Simulation summary

When wurtzite AlN co-doped with In (16.7% of cation sites) and La (16.7% of cation sites) (zero stress, one Al32In8La8N48 special quasirandom structure (SQS)) is calculated with PBEsol (remark: the same calculation in r2SCAN+rVV10 missed its lab check), the εxx^∞ (x ⊥ c) is 6.11 and the electronic contribution-only relative permittivity ε∞,33, 3 ∥ c is 6.23.
We ran r2SCAN on indium-doped wurtzite ZnO (8.33% of the cation sites) with 4.17% compensating cation vacancies (zero stress, one Zn42In4O48 special quasirandom structure (SQS)) (remark: the same calculation in r2SCAN+rVV10 missed its lab check) and found that its εxx^∞ (x ⊥ c) is 4.38 and its electronic contribution-only relative permittivity ε∞,33, 3 ∥ c is 4.43.